Calculated properties

Within HSE, rhombohedral ZnIn4N4S [R3m, no. 160] is found to have a theoretical band gap of 0.44 eV. Within HSE03, trigonal HfTaSnSe6 [P3m1, no. 156] is found to have a theoretical band gap of 0.00 eV. Within GGA-PBEsol, Cs2PbF6 [P-3m1] (remark: without LO-TO splitting) is found to have a highest zone-center phonon frequency of 483 cm-1. tetragonal Mg2SnSiN4 [I-42m, no. 121] was studied in HSE, where its theoretical smallest direct gap equals 3.204 eV. Within r2SCAN+SOC, MoTiSiGe3 [C2] is found to have a volume of 15.0 Å³/atom. tetragonal NbCu3 [P4/mmm, no. 123] was studied in DFT-LDA, where its volume equals 12.5 Å³/atom. Within RPA@r2SCAN, Hf2Ru [P-3m1] is found to have a formation energy of -0.32 eV/atom. A15 W (uniaxial strain ε = +1% along [110]) was studied in optB88-vdW, where its density of states within about 0.2 eV of the Fermi level equals 0.321 states/eV per atom. CuAgWS4 [I222] was studied in r2SCAN+rVV10, where its formation energy equals -0.50 eV/atom. cubic TiAu2Cd [Fm-3m, no. 225] was studied in WC, where its density of states within about 0.2 eV of the Fermi level equals 0.573 states/eV per atom and its mean Fermi velocity equals 4.683 10⁵ m/s. RbKP2F8 [C2] was studied in r²SCAN, where its volume equals 17.2 Å³/atom. Ta4Co7Rh [P-1] was studied in r²SCAN, where its theoretical band gap equals 0.00 eV. orthorhombic Cu3Au3Ga2 [Fmmm, no. 69] was studied in GGA-PBEsol, where its bulk modulus equals 151 GPa. Within r²SCAN, tetragonal KAgPo [P4/nmm, no. 129] is found to have a volume of 32.8 Å³/atom. Within HSE, monoclinic Mn6Se4TeS [Cm, no. 8] is found to have a theoretical band gap of 1.39 eV. Within GGA-PBEsol, monoclinic In4Sn [C2/m, no. 12] (biaxially strained by +0.75% in the (001) plane) is found to have a volume of 26.0 Å³/atom. MgCdHg3S5 [R3m] was studied in TASK, where its mean electron effective mass equals 0.14 m_e. orthorhombic SrLuCuSe3 [Cmcm, no. 63] was studied in r²SCAN, where its volume equals 23.8 Å³/atom. tetragonal SrScSn [P4/nmm, no. 129] was studied in PET-OMAD-S (machine-learned potential), where its lowest optical phonon at the zone centre (negative if imaginary) equals 76.21 cm⁻¹. hexagonal Nb4Ag3 [P6/mmm, no. 191] was studied in vdW-DF-cx, where its density of states within about 0.2 eV of the Fermi level equals 1.002 states/eV per atom. hexagonal AlS [P63/mmc, no. 194] was studied in HSE06+D3, where its volume equals 22.1 Å³/atom. Within MACE-MPA-0 (machine-learned potential), trigonal Cd5S4Te [P3m1, no. 156] is found to have a bulk modulus of 44 GPa. hexagonal Y3ZnIn2Al3 [P-62m, no. 189] was studied in r²SCAN, where its formation energy equals -0.53 eV/atom. tetragonal MoFe3Si2 [P4/mmm, no. 123] (uniaxial strain ε = +0.8% along [001]) was studied in r²SCAN, where its density of states within about 0.2 eV of the Fermi level equals 0.465 states/eV per atom, its energy relative to the unstrained cell equals 0.828 meV/atom and its uniaxial stress, positive in tension equals 2.750 GPa.